a regular Si-Si bond with added H and F near the interface of SiO2 on Si0.75Ge0.25(001) strained to Si, 1.6 Å into the Si0.75Ge0.25 from interface 1 by r²SCAN (remark: one site in one model; one charge is only metastable; its depth differs with its charge; the same calculation in HSE06 missed its lab check) → (+1/0) charge transition level above the VBM of Si$_{0.75}$Ge$_{0.25}$ -0.79 eV